Calculated properties

Q: What does r²SCAN+rVV10 give for ordered ZnTe0.5S0.5 in P-4m2?
A: The calculated density is 5.15 g/cm3, the E_compound − E_competing phases is 46 meV atom⁻¹ and the cohesive energy E_c is 2.94 eV per atom.

Task: estimate the DFT-HSE06 result for NiN2O2F4 in Pnnm.
Answer: theoretical electronic band gap 2.53 eV

Q: What does DFT-r2SCAN give for CrRu2Rh2 in R-3m?
A: The magnetic moment is 0.00 μB/atom.

Task: estimate the DFT-r2SCAN result for Y3Ni6N in Cm.
Answer: mean atomic volume 14.8 Å^3/atom

Q: What does DFT-r2SCAN give for CrNb5O4 in P4/mmm?
A: The formation enthalpy is -1.62 eV per atom.

Q: What does DFT-r2SCAN give for Hf6CrMn3Ga2N2 in Ima2?
A: The mean atomic volume is 15.6 Å^3/atom.

Task: estimate the DFT-r2SCAN result for ordered Mg0.6Cd0.4O in P4/nmm.
Answer: magnetic moment 0.00 μB/atom

Q: What does r²SCAN+U give for BiFe2SbO6 in Cmc21?
A: The lowest energy among non-FM spin configurations, referenced to FM is -165 meV per magnetic atom.

Task: estimate the DFT-r2SCAN result for the (110) surface of TaNb2N5 in Cmcm.
Answer: ionization energy 5.78 eV

Q: What does DFT-r2SCAN give for GeTaO4 in Pnna?
A: The formation enthalpy is -2.41 eV per atom.

Task: estimate the DFT-r2SCAN result for Mn3Pd2 in Immm.
Answer: bulk modulus B 122 GPa

Task: estimate the r²SCAN+rVV10 result for Y2Mn3P4 in P-3m1.
Answer: mean atomic volume 20.1 Å^3/atom

Q: What does DFT-r2SCAN give for BeB2O4 in Cc?
A: The bulk modulus B is 250 GPa.

Task: estimate the DFT-r2SCAN result for NbMoZn4 in P63mc.
Answer: mean atomic volume 14.2 Å^3/atom

Task: estimate the DFT-r2SCAN result for Zr5NbC5 in C2/m.
Answer: formation enthalpy -0.87 eV per atom

Q: What does r²SCAN, harmonic give for Y9Sb7O24 in R3m?
A: The min ω_opt(Γ) (r2SCAN, < 0 if imaginary) is 70 cm^-1, the highest zone-centre mode frequency from r²SCAN, neglecting LO–TO splitting is 688 cm^-1, the DFT (r2SCAN) frequency of the lowest-lying period-doubling lattice mode (imaginary taken as negative) is 42 cm^-1, the max. imag. phonon freq. (r2SCAN, listed as negative, 0 if none) is 0 cm^-1, the maximum phonon frequency (r2SCAN) is 695 cm^-1 and the centre of gravity of the r²SCAN vibrational density of states is 313 cm^-1.

Q: What does DFT-HSE06 give for Be3WMo2N6 in P3m1?
A: The theoretical minimum direct band gap is 1.82 eV.

Task: estimate the DFT-r2SCAN result for Zr6Ti12O in R-3m.
Answer: bulk modulus B 111 GPa

Q: What does DFT-r2SCAN give for MgAlGeN3 in P21?
A: The formation enthalpy is -1.02 eV per atom.

Task: estimate the r²SCAN+rVV10 result for W3S7 in C2.
Answer: theoretical minimum direct band gap 1.36 eV

Q: What does r²SCAN+rVV10 give for the (11-20) facet of V3Tc3MnRu in R-3m?
A: The γ_surf is 3.30 J m⁻².

Task: estimate the r²SCAN+rVV10 result for PbHg2Se2 in C2/m.
Answer: formation enthalpy -0.31 eV per atom

Task: estimate the DFT-HSE06 result for Sr2TiGeO6 in Fm-3m.
Answer: theoretical electronic band gap 4.41 eV

Task: estimate the r²SCAN+rVV10 result for CuNiFeKrS4 in P1.
Answer: mean atomic volume 19.7 Å^3/atom

Task: estimate the r²SCAN+U result for monoclinic TiO in C2/m.
Answer: calculated density 4.77 g/cm3
In experiments on it, the density is 4.93 g/cm³ (α, monoclinic, theoretical density).

Q: What does DFT-r2SCAN give for ordered Cs0.75Li0.25Ge in Pnma?
A: The formation enthalpy is -0.34 eV per atom.

Task: estimate the DFT-r2SCAN result for the (013) facet of LuYCo2C2 in Pmmm.
Answer: γ_surf 1.99 J m⁻²

Q: What does DFT-HSE06 give for Sr3(BO3)2 in R-3c?
A: The theoretical electronic band gap is 6.41 eV.

Q: What does DFT-r2SCAN give for BaBe2P2 in I4/mmm?
A: The mean atomic volume is 18.1 Å^3/atom.

Task: estimate the DFT-r2SCAN result for Lu2ZrO5 in P21/c.
Answer: formation enthalpy -3.80 eV per atom

Task: estimate the DFT-r2SCAN result for Ir2O3F in P-1.
Answer: mean atomic volume 11.0 Å^3/atom

Q: What does r²SCAN+rVV10 give for LiAsSe2 in Cc?
A: The magnetic moment is 0.00 μB/atom.